First-principles data

Within DFT (PBEsol), Nb5 V1 W4 in P4/mmm is found to have a C33 of 362.1 GPa, a C44 of 45.59 GPa, a Poisson's ratio from the Hill-averaged bulk and shear moduli of 0.368, a longitudinal wave velocity of the polycrystalline aggregate of 5.041 km/s, a S-wave velocity of the polycrystalline material of 2.304 km/s and an elastic Debye temperature θD of 305.1 K. Within hybrid DFT (HSE06), a Cu_Ru center in Ga4 Ir2 Ru1 Sr1 in R-3m (1-in-4 replacement) (remark: doubtful: it includes the strain energy of another functional's geometry) is found to have a substitution energy of 0.64 eV.